DFT results

Task: estimate the WC result for MnCo2Sn [Fm-3m].
Answer: electronic DOS in a window of about ±0.4 eV centered on the Fermi energy 0.428 states/eV per atom, spin polarisation near the Fermi level 54.07 %, largest local spin magnetic moment μ_spin 3.028 μB, magnetocrystalline anisotropy K per atom (K > 0 for an easy axis) 0.000 meV/atom, uniaxial magnetocrystalline anisotropy constant K_u (positive for easy axis) 0.000 MJ/m³ and orbital magnetic moment of the most magnetic element 0.031 μB
In the lab, it shows an ordered moment of 3.6 μB (L2_1, for Mn).

Q: What does PBEsol give for the (11-20) surface of MgHf2C [R-3m] (4.9 Å film)?
A: The surface energy per unit area is 2.24 J m-2.

Task: estimate the HSE06 result for Ge substituting for Mg in LiNbO3-type MgTiO3 [R3c] (1 in 8).
Answer: a-axis lattice constant 5.110 angstrom, lattice constant c 13.67 angstrom, mean dopant-site bond length (CN = 6) 2.221 angstrom and ΔV/V (per-atom volumes) 1.786 %

Task: estimate the vdW-DF3-opt2 result for a (110)-oriented Sc3ZnAl2 surface [P4/mmm] (7.0 Å thick layer) (remark: doubtful: it includes the strain energy of another functional's geometry).
Answer: surface energy per unit area 1.52 J m-2

Task: estimate the r2SCAN result for Bi substituting for As (9-fold site) in CaRh6As4 [P-6m2] (1 in 12).
Answer: electronic DOS in a window of about ±0.4 eV centered on the Fermi energy 0.465 states/eV per atom

Task: estimate the PBEsol result for the (100) surface of SrAuCuGe2 [I-4m2] (4.3 Å film).
Answer: surface energy per unit area 0.93 J m-2

Task: estimate the r2SCAN+SOC result for a (100)-oriented Ta3Pd surface [Cmmm] (3.4 Å thick layer).
Answer: work function 4.35 eV

Task: estimate the r2SCAN result for a neutral vacant potassium site (Va_K) (site 1 of 2) in KTcCl3 [Cc] (40-atom host supercell, chemical potentials taken from the elemental phases).
Answer: formation enthalpy 3.39 eV